DFT results

DFT-r2SCAN run on Rh₅MoTi₆ (Cmmm, orthorhombic) finished: Re εr at 633 nm wavelength = 8.3, imaginary part of the relative permittivity at 633 nm = 28
DFT-r2SCAN run on BiCu₂Pd₅Sr₂ (P4/mbm, tetragonal) finished: Re εr at 633 nm wavelength = 0.38, imaginary part of the relative permittivity at 633 nm = 23
DFT-r2SCAN run on GaCuIrMn (F-43m, cubic) finished: Re εr at 633 nm wavelength = 0.32, imaginary part of the relative permittivity at 633 nm = 20
DFT-r2SCAN run on Sn₂Al₃NiY₃ (P-62m, hexagonal) finished: Re εr at 633 nm wavelength = 5.0, imaginary part of the relative permittivity at 633 nm = 20
DFT-r2SCAN run on ZnAg₂CuY₄ (R-3m, rhombohedral) finished: Re εr at 633 nm wavelength = -2.5, imaginary part of the relative permittivity at 633 nm = 8.9
DFT-r2SCAN run on Os₂Sc (P6₃/mmc, hexagonal) finished: Re εr at 633 nm wavelength = -2.5, imaginary part of the relative permittivity at 633 nm = 35
DFT-r2SCAN run on MgPd3Au4 (C222) finished: Re εr at 633 nm wavelength = -7.4, imaginary part of the relative permittivity at 633 nm = 16
DFT-r2SCAN run on GaNb₅P₂ (I4/mcm, tetragonal) finished: Re εr at 633 nm wavelength = -0.54, imaginary part of the relative permittivity at 633 nm = 23